{"compound": "Al6 In2 N12 Sc1 Y3", "space_group": "P31m", "method": "DFT-PBE", "density [g/cm³]": 4.403, "mean distance to the nearest neighbour [Å]": 1.980, "lattice constant a [Å]": 5.869, "lattice constant c [Å]": 11.02, "mean distance from In to its 4 nearest neighbours [Å]": 2.146, "mean distance from Sc to its 4 nearest neighbours [Å]": 2.082}
{"compound": "tantalum niobium carbide Ta3NbC4", "space_group": "Pm-3m", "method": "DFT-PBE", "density [g/cm³]": 12.64, "mean distance to the nearest neighbour [Å]": 2.239, "lattice constant a [Å]": 4.479, "mean distance from Ta to its 6 nearest neighbours [Å]": 2.239, "mean distance from Nb to its 6 nearest neighbours [Å]": 2.239}